Calculated properties

r2SCAN run on MgGeCSe (Pmm2) finished: mean atomic volume = 18.1 Å3/atom